Calculated properties

Compound; Space group; System; Theory; Remark; Result
RbLiCaSe2; I-4m2; -; TASK; -; hole effective mass (harmonic mean over directions) 1.927 mₑ
BaVNiSb2; #119; -; DFT (PBEsol); -; lowest zone-centre optic mode frequency (negative when imaginary) 77.18 cm^-1
Nb2MoCo; #123; -; DFT (PBEsol); -; magnetization M 0.1 Bohr magnetons per atom
Ge3Sn2SeTe4; I4mm; -; r2SCAN meta-GGA; doubtful: the gap is so narrow that the bands may be crossed or inverted; calculated energy gap 0.1 eV
dicopper tin trisulfide (Cu2SnS3); #44; -; r2SCAN+SOC; -; calculated energy gap 0.0 eV
FePt2; #71; -; DFT (PBEsol); -; magnetization M 1.1 Bohr magnetons per atom
Ag2Cu2Sn; #107; -; r2SCAN meta-GGA; without LO-TO splitting; highest optical phonon frequency at Γ 175 cm^-1
Mg3ZnSe4; #166; -; DFT (PBEsol); -; formation energy per atom -1.0 eV/atom
Cd3HgMn2Te6; #156; -; PBEsol+SOC; not the ground state; "highest spin magnetic moment among all atomic sites 4.304 Bohr magnetons; largest magnitude of the atomic orbital moment μ_L 0.023 Bohr magnetons"
Y2ZnAl3; P3m1; on the lattice of Y2ZnGa3; r2SCAN+SOC; -; DOS near E_F (about ±0.2 eV) 0.471 states/eV per atom
BaAu2Sn2; P21/m; -; PET-OMat-S (machine-learned potential); -; lowest zone-centre optic mode frequency (negative when imaginary) 23.99 cm^-1
Si3CGe2; I-4m2; -; HSE06 hybrid DFT; -; atomic volume 17 Å³ per atom
MoRu3Si4; #146; -; DFT (PBEsol); -; "DOS near E_F (about ±0.2 eV) 0.617 states/eV per atom; Voigt–Reuss–Hill shear modulus 104.0 GPa; Young's modulus (Voigt–Reuss–Hill average) 271.5 GPa; elastic stiffness c11 396.7 GPa; elastic stiffness c12 156.4 GPa; elastic stiffness c13 137.5 GPa"
Zn3SSe2; #119; biaxially strained by +1.6% in the (001) plane; GW (G0W0@r2SCAN); -; calculated minimum direct energy gap 2.711 eV
AgInSTe; #24; -; revM11; -; calculated minimum direct energy gap 5.346 eV
Li2YAlSeS3; Pm; on the lattice of Li2YScSeS3; DFT (PBEsol); without LO-TO splitting; highest optical phonon frequency at Γ 362 cm^-1
Ag2ZnO4; #88; -; DFT (PBEsol); -; lowest zone-centre optic mode frequency (negative when imaginary) -39.15 cm^-1
MgAu2Al; #194; -; PET-OMat-S (machine-learned potential); -; lowest zone-centre optic mode frequency (negative when imaginary) 12.44 cm^-1
Y2AsPSe8; #5; -; HSE06+D3(BJ); -; atomic volume 25 Å³ per atom
HfPb2GeO8; #35; -; vdW-DF-cx; -; electron band mass 0.19 mₑ
LaNaO2; #166; -; r2SCAN meta-GGA; -; atomic volume 20 Å³ per atom
AlB4N5; #119; -; GFN1-xTB (tight binding); -; "elastic stiffness c33 547.4 GPa; elastic stiffness c44 226.2 GPa; Voigt-Reuss-Hill Poisson ratio ν_VRH 0.201; Vickers hardness predicted by an empirical model 33.59 GPa; longitudinal acoustic velocity (polycrystalline average) 13.27 km/s; transverse elastic wave velocity in the polycrystal 8.121 km/s"
Hf3Ru; #71; -; HSE06 hybrid DFT; -; formation energy per atom -0.4 eV/atom
Ga4Al2Sb3P3; #156; -; PET-OMAD-S (machine-learned potential); -; formation energy per atom -0.2 eV/atom
ScZn2Al; #123; -; HSE06 hybrid DFT; -; "DOS near E_F (about ±0.2 eV) 0.500 states/eV per atom; mean Fermi speed 6.670 10⁵ m/s"
Y2Co4SiGeAs2; #38; -; HSE06 hybrid DFT; -; atomic volume 15 Å³ per atom
BaCaTe2; #123; -; DFT-LDA; -; calculated energy gap 1.2 eV
Ba2IrZnN; P4/mmm; +2% uniaxial strain along [110], other dimensions held; N12; without LO-TO splitting; highest optical phonon frequency at Γ 851 cm^-1
epsilon-Au3In; -; 3 GPa; r2SCAN meta-GGA; -; lowest zone-centre optic mode frequency (negative when imaginary) 44.69 cm^-1
Pb7S2Se3Te2; #160; -; AM05; -; hole effective mass (harmonic mean over directions) 0.942 mₑ
C3FN; #11; -; HSE06+D3; -; atomic volume 16 Å³ per atom
Nb2W3Cr4; P-3m1; -; r2SCAN meta-GGA; without LO-TO splitting; highest optical phonon frequency at Γ 301 cm^-1